Calculated properties

RPBE//rev-vdW-DF2 gives H2O* + Cl* → HCl* + OH* over Al/Cu-terminated η2-CuAl(001), axes labelled so that b < c < a (remark: a lower minimum lies just before the saddle) a barrier height from the separately adsorbed reactants of 0.94 eV.
r2SCAN meta-GGA predicts that an O atom (bonded to 2 Ga and 1 Zn; 2.46 Å from the defect) at interstitial H (charge +1; as a hydroxyl; nearest metals Ga at 2.3 Å, Zn at 2.4 Å, Ga at 2.5 Å, Ga at 2.5 Å and Zn at 2.6 Å) in amorphous Ga-Zn-O with Ga:Zn = 2:1 (remark: not checked against measurements; a learned potential made the glass; without the cell's charged background, about 0.2 eV higher per unit of positive charge; with the core hole its sign may differ) has a ΔE_B(O 1s, initial state) with respect to the pristine-film O average of -0.47 eV and an initial-state chemical shift of the O 1s XPS binding energy from the same atom's defect-free value of -0.07 eV.
LAK on r2SCAN geometries gives an O atom (bonded to 2 In and 2 Zn; 3.29 Å from the defect) at an O vacancy (charge +2; the missing O was bonded to 2 In and 2 Zn; nearest metals In at 2.4 Å, In at 2.4 Å, Zn at 2.6 Å, Zn at 3.4 Å and Zn at 3.5 Å) in amorphous In-Ga-Zn oxide (In:Ga:Zn = 2:1:3) (remark: such values missed their lab check; a learned potential made the glass) a nuclear quadrupole coupling constant C_Q of ¹⁷O of 3.60 MHz.
TASK on r2SCAN geometries gives InP:Hg (F-43m, N_Hg = 3.1×10²⁰ cm⁻³, 1.56% of In sites) (periodic dopant array, charge state q = 0, cell fixed to the undoped r2SCAN+rVV10 lattice, no SOC) (remark: the same calculation in HSE06 missed its lab check) a Moss–Burstein shift from rigid-band doping of the pure host to the same hole concentration of 0.213 eV, an optical mass m_opt of the pristine host in the rigid-band approximation (RBA) at equivalent hole doping of 0.487 mₑ and an unscreened Drude plasma frequency of the pure host with equivalent rigid-band hole doping of 0.932 eV.
r2SCAN+rVV10//rev-vdW-DF2 predicts that the reaction Ni(CH2CHCH2)(Cp)* → Ni(CH2CCH2)(Cp)* + H* on Si-terminated NiSi2(111) precovered with 7.8 Cl per nm² (1.15 nm² cell) (remark: the same calculation in rev-vdW-DF2 missed its lab check on clean surfaces' barriers; the surface itself rearranges; the layer rearranges into a higher form than its reference, and a lower one may exist; it binds differently on the clean surface; the clean surface's value is doubtful) has a ΔΔE_TS (covered − clean, each vs. gas phase) of 3.18 eV.
HSE06 on r2SCAN geometries predicts that an In atom (bonded to 6 O; 3.77 Å from the defect) at an O vacancy (charge +2; the missing O was bonded to 2 In and 1 Ga; nearest metals Ga at 1.9 Å, In at 2.5 Å, In at 2.8 Å, In at 3.2 Å and In at 3.6 Å) in amorphous In-Ga-O with In:Ga = 2:1 (remark: such values missed their lab check, which had only other elements; a learned potential made the glass; includes a lasting rearrangement of the glass) has a ¹¹⁵In quadrupolar coupling constant C_Q of -343 MHz.
HSE06 hybrid DFT predicts that an O atom (bonded to 1 H at 1.00 Å, 1 Zn at 1.97 Å, 1 Ga at 2.02 Å and 1 In at 2.35 Å; bonded to the added H; 1.6 Å into the amorphous In3GaZn2O8 from the interface) at an O vacancy with added H (charge +3; 0.9 Å into the amorphous In3GaZn2O8 from the interface) in a stack of a-Al2O3/a-In3GaZn2O8 stack (remark: one small model of the interface; includes a wider rearrangement of the stack; atoms move off their sites; the passivant doesn't stay bonded at the defect) has an IAO-derived net atomic charge q(O) in the ground state of -0.85 e.
r2SCAN on HSE06 geometries predicts that a defect pair of a zirconium dopant on an aluminum site and a missing nitrogen atom (Zr_Al–V_N) in aluminium nitride (charge -1, spin 1/2, about Cs symmetry, nucleus: Al with 3 N at 1.91 to 1.95 Å, 2.75 Å from the atom with the most spin) (remark: the isotropic part lacks core polarization) has an isotropic component of the aluminum-27 hyperfine interaction of -58.0 MHz and a ²⁷Al dipolar hyperfine coupling b (A_∥ = a_iso + 2b) of -3.17 MHz.
binary-encounter-Bethe (BEB) theory on G0W0 levels//ωB97X-D3(BJ) predicts that gaseous TiH(iPr)3 (name: hydridotriisopropyltitanium) (remark: not checked against measurements) has a total EI cross section (70 eV) of 32.7 Å², a total EI cross section (100 eV) of 31.6 Å², a total EI cross section (200 eV) of 24.7 Å², a total EI cross section (500 eV) of 14.3 Å² and a total EI cross section (1000 eV) of 8.65 Å².
PW6B95-D3(BJ) on a saddle from the learned potential OrbMol-v2 gives the gas-phase insertion pathway from CoCl2 + SiCl2 to Co(SiCl3)Cl (remark: not checked against measurements; DFT didn't confirm this saddle) a transition-state electronic energy relative to the separated reactants (quartet path) of -92.0 kJ/mol.
RPBE//rev-vdW-DF2 gives the reaction CH* → C* + H* on Co/Si-terminated CoSi(100) precovered with 15.4 Si per nm² (1.17 nm² of surface per periodic cell) an energy barrier for the surface reaction from the adsorbed initial state of 2.12 eV and a ΔΔE_TS (covered − clean, each vs. gas phase) of -0.74 eV.
r2SCAN on HSE06 geometries gives a defect pair of a titanium dopant on a hafnium site and an yttrium dopant on a zirconium site (Ti_Hf–Y_Zr) in hafnium zirconate (Pc) (polar orthorhombic phase, Hf and Zr in alternate (001) planes, charge 0, spin 1/2, about C1 symmetry, nucleus: Ti with 7 O at 1.93 to 2.29 Å, part of the defect, 2.03 Å from the atom with the most spin) (remark: not checked against measurements; a lower, rearranged state exists) an e²qQ/h of ⁴⁷Ti of 34.9 MHz.
HSE06 on r2SCAN geometries gives an O atom (bonded to 2 In and 2 Zn; 2.88 Å from the defect) at interstitial H (charge -1; as H on metal; nearest metals Zn at 1.8 Å, In at 2.0 Å, Zn at 2.8 Å, Zn at 3.0 Å and In at 3.0 Å) in amorphous In-Zn oxide (In:Zn = 1:2) (remark: such values missed their lab check; a learned potential made the glass; usually not the lowest form at this charge) a nuclear quadrupole coupling constant C_Q of ¹⁷O of 2.76 MHz.
LAK on r2SCAN geometries predicts that an O atom (bonded to 3 In; 2.89 Å from the defect) at an O vacancy with two H 2.1 and 4.1 Å away (charge +2; as one H on metal and a hydroxyl; the missing O was bonded to 1 In and 2 Ga; the metals nearest to the vacant site are Ga at 2.4 Å, In at 2.5 Å, Ga at 2.6 Å, In at 3.2 Å and In at 3.3 Å) in amorphous In-Ga-Zn-O (In:Ga:Zn = 3:2:1) (remark: such values missed their lab check; a learned potential made the glass) has a nuclear quadrupole coupling constant C_Q of ¹⁷O of 4.24 MHz.
r2SCAN meta-GGA predicts that an O atom (bonded to 3 Ga and 1 Zn; 3.72 Å from the defect) at interstitial H (charge +1; as a hydroxyl; nearest metals Ga at 2.4 Å, Zn at 2.4 Å, Zn at 2.5 Å, Zn at 2.9 Å and Zn at 3.0 Å) in amorphous Ga-Zn-O with Ga:Zn = 1:2 (remark: such values missed their lab check; a learned potential made the glass; includes a lasting rearrangement of the glass; the sign means little, as η is near 1) has a nuclear quadrupole coupling constant C_Q of ¹⁷O of -3.17 MHz and an EFG asymmetry parameter η of 0.96.
r2SCAN meta-GGA predicts that a Zn atom (bonded to 4 O; 3.47 Å from the defect) at an O vacancy (charge 0; the missing O was bonded to 2 Ga and 1 Zn; nearest metals Zn at 1.5 Å, Ga at 1.6 Å, Ga at 2.5 Å, Zn at 3.0 Å and Ga at 3.3 Å) in amorphous Ga-Zn-O with Ga:Zn = 1:1 (remark: not checked against measurements; a learned potential made the glass; with the core hole its sign may differ) has a ΔE_B(Zn 1s, initial state) with respect to the pristine-film Zn average of -0.08 eV and an initial-state chemical shift of the Zn 1s XPS binding energy from the same atom's defect-free value of 0.16 eV.
LAK on r2SCAN geometries gives a Ga atom (with a share of the trapped electrons; neighbours O at 1.89, 1.91 and 1.92 Å; nearest metal Zn at 2.68 Å; 1.46 Å from the defect) at an O vacancy (charge 0; the missing O was bonded to 1 Ga and 2 Zn; nearest metals Ga at 1.5 Å, Zn at 1.5 Å, Zn at 1.8 Å, Ga at 3.1 Å and Zn at 3.2 Å) in amorphous Ga-Zn-O with Ga:Zn = 1:5 (remark: such values missed their lab check; a learned potential made the glass) a ⁷¹Ga QCC (C_Q) of -17.1 MHz and an EFG asymmetry parameter η of 0.49.
r2SCAN meta-GGA predicts that an O atom (bonded to 3 In and 1 Zn; 3.42 Å from the defect) at an O vacancy with one H 2.6 Å away (charge -1; as H on metal; the missing O was bonded to 3 In and 1 Zn; the metals nearest to the vacant site are Ga at 1.7 Å, In at 1.7 Å, In at 2.5 Å, In at 2.9 Å and Zn at 3.2 Å) in amorphous In-Ga-Zn oxide (In:Ga:Zn = 4:1:1) (remark: such values missed their lab check; a learned potential made the glass; metals trap two of the electrons, and in HSE06 such forms are almost never as stable as charge +1) has a nuclear quadrupole coupling constant C_Q of ¹⁷O of 2.19 MHz and an EFG asymmetry parameter η of 0.82.
PBEsol on HSE06 geometries gives Co on La's site in hexagonal La2O3 (P-3m1) (charge +3, spin 5/2, about Cs symmetry, nucleus: Co with 4 O at 1.79 to 1.83 Å, part of the defect and with the most spin) (remark: transition-metal guests' couplings missed their lab check; a lower, rearranged state exists; not a gapped ground state in this method; the orbital term is left out, and may be large) an isotropic hyperfine coupling constant of ⁵⁹Co of -91.1 MHz and a ⁵⁹Co anisotropic HFCC T (A_∥ = a_iso + 2T) of -1.97 MHz.
r2SCAN meta-GGA predicts that Nb on Mg's site in MgO (Fm-3m) (net spin 2 μB at charge +1 and 3 μB at charge 0) has a configuration-coordinate difference ΔQ between the q = +1 and q = 0 equilibrium geometries of 1.06 amu^½ Å and a maximum displacement of any atom between the q = +1 and q = 0 geometries of 0.10 Å.
DFT (PBEsol) predicts that H atom adsorption on the (111) surface of cobalt metal (Fm-3m) (hydrogen coverage of one atom per 7.3 Å of step, on unreconstructed vicinal (332) with terraces of width 11.3 Å and close-packed B steps exposing triangular microfacets) (remark: the same calculation in r2SCAN+rVV10 missed its lab check; the binding is too near zero to tell its sign) has a step binding energy (most stable step site vs. most stable terrace site, positive if the step is favored) of 0.04 eV, a change in step formation energy per unit length when H moves from a terrace site to a step site of -5 meV/Å, a log10 of the step-to-terrace site occupancy ratio (most stable site of each, dilute Boltzmann estimate at 25 °C) of 0.6, a log10 of the step-to-terrace site occupancy ratio (most stable site of each, dilute Boltzmann estimate at 200 °C) of 0.4 and a log10 of the step-to-terrace site occupancy ratio (most stable site of each, dilute Boltzmann estimate at 400 °C) of 0.3.
r2SCAN+rVV10 gives the band of the Ge-H stretch of GeH bonded to Ge and two Si (one mode per cell) at the reacting site after the step Ge2H6(g) → Ge2H5* + H* (at the two atoms of one dimer (bare Ge and bare Ge)) on otherwise H-passivated Si(001)-(2×1) surface (cell covering 2.4 square nanometres) (remark: the product may have lower forms) a mean bond length ⟨r⟩ of the stretching bonds of 1.539 Å and a Cartesian spring constant between the bonded atoms along the internuclear axis of 15.1 eV/Å².
HISS predicts that a defect pair of a beryllium dopant on a gallium site and a zinc dopant on a gallium site (Be_Ga–Zn_Ga) in gallium mononitride (μ_tot(q = +1) = 1 μB, μ_tot(q = 0) = 0 μB) (remark: one charge is never the lowest (negative U); such values missed their lab check) has an emission linewidth at 0 K for electron capture by the +1 charge state of 0.60 eV.
DFT (PBEsol) gives a perovskite BaZrO3 supercell of 8 formula units with 1 Zr replaced by Sc and another 1 by Nb (most stable of the configurations tested, unstressed C2/m structure) (remark: not checked against measurements) a lowest zone-center optical phonon frequency of the 40-atom cell without LO-TO splitting of 36 cm⁻¹ and a highest zone-centre optical phonon frequency in the 40-atom cell without LO-TO splitting of 794 cm⁻¹.
HSE06 on r2SCAN geometries gives an O atom (bonded to 1 In and 3 Zn; 2.83 Å from the defect) at an O vacancy holding one H (charge +1; as H on metal; the missing O was bonded to 2 In and 2 Zn; nearest metals Zn at 1.9 Å, Zn at 2.2 Å, In at 2.4 Å, In at 2.4 Å and Zn at 3.1 Å) in amorphous In-Zn oxide (In:Zn = 1:3) (remark: such values missed their lab check; a learned potential made the glass) a nuclear quadrupole coupling constant C_Q of ¹⁷O of 1.91 MHz.
LC-ωPBE-D3(BJ)/SMD//B3LYP-D4 predicts that the wet-etch step in which aqueous OH⁻ breaks the Al-As bond of the AlAs cluster model Al(OH)2(H2O)-AsH2 (3 additional explicit water molecules, 1 M etchant, hydrolysis) (remark: this method missed its lab check; the metal has fewer neighbors than in many solids, so may react far more easily than its film; the metal may hold too few waters; ωB97M-V's barriers on metals are below measured ones) has a Gibbs free energy barrier at 25 °C (largest rise from the reactants or any preceding minimum) of 27.7 kJ mol⁻¹ and a lg(k/s⁻¹) per bond from Eyring theory at 25 °C and c(etchant) = 1 mol/L of 7.9.
r2SCAN meta-GGA predicts that boron monoarsenide (F-43m) ((111) biaxial tension, equal in-plane strains, zero out-of-plane normal stress) has an average biaxial true stress at 0.8% equibiaxial strain of 2.91 GPa, an average biaxial true stress at 2% equibiaxial strain of 6.85 GPa, an average biaxial true stress at 4% equibiaxial strain of 12.5 GPa, an average biaxial true stress at 6% equibiaxial strain of 17.0 GPa, an average biaxial true stress at 8% equibiaxial strain of 20.6 GPa and an average biaxial true stress at 10% equibiaxial strain of 23.2 GPa.
HSE06 on r2SCAN+rVV10 geometries predicts that zincblende ZnO with 4.17% Zr and 4.17% charge-compensating vacancies on the cation sublattice (zero pressure, one Zn44Zr2O48 SQS) (remark: not checked against measurements) has a VBM relative to wurtzite, aligned at the anions of -0.02 eV and a lowest unoccupied level relative to that of the wurtzite phase, aligned at the anions of -0.12 eV.
r2SCAN+rVV10//rev-vdW-DF2 gives adsorbed H atom on B-precovered Ru(0001), B precoverage 23.6 × 10¹⁴ cm⁻² (1.02 nm² of surface per periodic cell) (remark: the same calculation in rev-vdW-DF2 missed its lab check on clean surfaces; the layer has a lower arrangement that the search missed; the search may have missed a lower arrangement of the layer) a formation energy with H2(g) as the reference state of -0.70 eV and a coverage-induced change in adsorption energy from the clean surface (positive if weaker) of 0.02 eV.
r2SCAN+rVV10 predicts that the reaction Si-Si + H2 → Si-H + H-Si of one molecule with one Si-Si bond in amorphous hydrogenated silicon-rich nitride (SiN:H) with 13 atomic percent hydrogen (simulation cell Si52N56H16) (at one 2.37 Å bond picked for a low product, with the attacked Si bonded to 3 N and 1 Si, and the leaving Si to 3 N and 1 Si at angles of 98°, 98° and 117° to the bond, with the molecule beside it, before it reacts) (remark: the glass is a bond-switching model) has a Bader atomic charge Q of the attacked silicon centre of 2.44 e, a net Bader charge on the departing Si of 2.12 e, a Bader charge of the molecule's attacking hydrogen of -0.01 e and a Bader charge on the transferred H atom of -0.01 e.
r2SCAN on HSE06 geometries gives a defect pair of a silicon dopant on a hafnium site and a tin dopant on a hafnium site (Si_Hf–Sn_Hf) in monoclinic hafnium(IV) oxide (charge -1, spin 1/2, about C1 symmetry, nucleus: Sn with 6 O at 2.05 to 2.44 Å, part of the defect and with the most spin) (remark: this charge is never the stable one) an atomic spin population (Voronoi partitioning) of 0.404 electrons.
r2SCAN meta-GGA predicts that a germanium dopant on a carbon site (Ge_C) in vanadium aluminium carbide (P63/mmc) has a magnetic moment on the Ge atom of 0 Bohr magnetons, an Ω_rel of 16.1 Å^3 and a minimum Ge-V distance of 2.24 Å.